DFT results

1. RhSiSb (space group P21), no spin: r2SCAN+rVV10 density 7.25 g/cc, atomisation energy per atom 5.00 eV atom⁻¹, density of states at the Fermi level 0.104 per eV per atom
2. cubic AlSb: diffusion Monte Carlo on cohesion (with LDA's fixed nodes, against r2SCAN+rVV10) cohesive energy correction ΔE_coh from diffusion quantum Monte Carlo -0.13 eV atom⁻¹
3. Fe2Mn2Ho2Si2BC (space group C2/m): r2SCAN density 7.52 g/cc, decomposition energy (negative if stable) 84 meV/atom, density of states at the Fermi level 0.34 per eV per atom
4. Fe3Ni17Ge4 (space group P-62m): r2SCAN average volume per atom 11.1 Å³ per atom
5. TiCa2F6 (space group P-31m): r2SCAN+U calculated smallest direct gap 1.74 eV
6. CrPt2O7 (space group P-3): r2SCAN+rVV10 formation energy from the elements -1.01 eV atom⁻¹
7. LiSbF6 (space group R-3): r2SCAN average volume per atom 12.7 Å³ per atom
8. Mn5SiB4 (space group Pnma): a learned potential, on a structure that the potential relaxed and DFT didn't V_MLIP (MLIP-relaxed geometry, not DFT-relaxed) 9.13 Å³ per atom, formation energy from a machine-learning potential on its own relaxed structure without DFT relaxation -0.304 eV atom⁻¹, ΔE_MLIP vs. competing phases (MLIP-relaxed, not DFT-relaxed) 113 meV/atom
9. Co2BeO4 (space group Fd-3m): r2SCAN average volume per atom 8.1 Å³ per atom
10. Mn2SmSi2 (space group I4/mmm): r2SCAN average volume per atom 17.3 Å³ per atom
11. Bi2Ba3O7 (space group I4/mmm): r2SCAN magnetic moment 0.00 μ_B/atom
12. Hg2PbF6 (space group Cmce): HSE06 calculated smallest direct gap 2.75 eV